Mo2S3 in No. 11 | OFR2 | local spin moment on Mo 0.00 Bohr magnetons
monoclinic MoO2 in No. 14 | rVV10 | local spin moment on Mo 0.00 Bohr magnetons